Calculated properties

1. gaseous RhBr4⁻, triplet, anion of: rhodium tetrabromide: ωB97X-D3(BJ) (remark: a ground state's spin is unsure) Rh(center)–Br(ligand) distance 2.395 Å, smallest Br–Rh–Br valence angle 95 deg, largest ∠Br–Rh–Br 147 deg
2. bare RuAl(110), Mo atom (in F5Mo; bonded to 5 F, and to Ru of the surface) of reacted MoF6 (split into F5Mo (on Al and Ru) and F (on Al and Ru)), coverage 1.00 per nm²: r2SCAN on r2SCAN+rVV10 geometries (remark: other products may be lower) Bader charge on Mo in the ground state 1.98 e, Mo Bader charge (core-hole state, incl. hole charge) 1.61 e, Bader electrons gained by the adsorbate upon core-hole creation (overestimates the charge transfer) 1.22
3. F atom loss from gas-phase GaF2(NH2)⁻ to give GaF(NH2)⁻: ωB97M-V//ωB97X-D3(BJ) (remark: not checked against measurements) E_diss at 0 K 4.22 eV
4. Ta3Be2 in P4/mbm, r2SCAN structure: LAK + Boltzmann transport with a constant mean free path (remark: the same calculation in r2SCAN missed its lab check) ordinary RH (B ∥ a, B → 0, 295 K) 0.806 ×10⁻¹⁰ m³/C, initial slope dρ_H/dB of the ordinary Hall resistivity at 295 K for B ∥ c (negative if electron-like) 2.45 ×10⁻¹⁰ m³/C, ordinary Hall effect (OHE) coefficient averaged over orientations at 295 K (weak field, negative for electrons) 1.35 ×10⁻¹⁰ m³/C